First-principles data

## Tl$_2$MnGeBr$_6$ in R$\bar{3}$, rhombohedral
r²SCAN+U+rVV10 results
minimum manganese–bromine bond distance d$_{min}$: 2.66 Å
minimum germanium–bromine bond distance d$_{min}$: 2.76 Å
minimum thallium–bromine bond distance d$_{min}$: 3.29 Å

## RhOF in P2$_1$, monoclinic
DFT (r2SCAN) results
average Bader volume of Rh: 12.6 Å^3
average Bader volume of O: 11.1 Å^3
average Bader volume of F: 11.0 Å^3

## W$_2$CuAl$_5$ in P4/mmm, tetragonal
DFT (r2SCAN) results
ε$_2$^inter(3 eV): 26
ε$_2$^inter(5 eV): 18

## IrVTe4 in Pmn21
r²SCAN+rVV10 results
formation energy from the elements: -0.40 eV/atom